Crystal  Symmetry  System  Method  Work function [eV]
Hf2S3Se  -  P replacing Se in a sheet, site fraction 1/6  r2SCAN meta-GGA  6.55
RbSb (010)  P21/c, monoclinic  14.3 Å thick  HSE06 hybrid DFT  3.00
Sc2Y3  -  (001) slab, film thickness ca. 8 Å, Miller–Bravais indices {11-21} in the underlying hexagonal lattice  HSE06 hybrid DFT  3.19
CuGaSi2Sr (100)  I-4m2, tetragonal  8.5 Å thick  HSE06 hybrid DFT  3.57